First-principles data

| Formula | Space group | Case | Method | Result |
|---|---|---|---|---|
| Zr4HfSiN2 | P-6m2 | - | HSE06 | mean density of states in a window of roughly ±0.2 eV centred on EF 0.487 states/eV per atom |
| Ta3Re4Si | No. 47 | - | MVS | mean density of states in a window of roughly ±0.2 eV centred on EF 0.453 states/eV per atom |
| Co7Cu | No. 225 | - | LDA | mean density of states in a window of roughly ±0.2 eV centred on EF 1.142 states/eV per atom; spin polarization P close to the Fermi level -67.41 %; maximum spin magnetic moment on a single atom 1.558 Bohr magnetons |
| Ti3HfCN3 | No. 123 | under uniaxial strain of +1.5% in the [110] direction | HSE06 | mean density of states in a window of roughly ±0.2 eV centred on EF 0.294 states/eV per atom; strain-induced change in total energy 3.564 meV per atom; σ_uniaxial (tensile > 0) 7.478 GPa |
| ScTiIr2 | No. 123 | - | HSE06 | mean density of states in a window of roughly ±0.2 eV centred on EF 0.285 states/eV per atom; avg. Fermi velocity vF 7.351 10⁵ m/s |
| BaZnIn | No. 12 | - | N12 | mean density of states in a window of roughly ±0.2 eV centred on EF 0.805 states/eV per atom |
| Zr | No. 225 | - | WC | mean density of states in a window of roughly ±0.2 eV centred on EF 1.426 states/eV per atom; avg. Fermi velocity vF 5.108 10⁵ m/s |
| Cr3Sn | No. 223 | - | optB86b-vdW | mean density of states in a window of roughly ±0.2 eV centred on EF 0.993 states/eV per atom |